Simulation summary

According to r²SCAN with HSE06 band edges, a F_O center in Ge(TeO3)2 [P21/c, #14] (reduced coordinates (0.27, 0.71, 0.59), position 4e) has a unpaired electrons (charge +1) of 0.00, a unpaired electrons (charge 0) of 1 and a unpaired electrons (charge -1) of 0.00.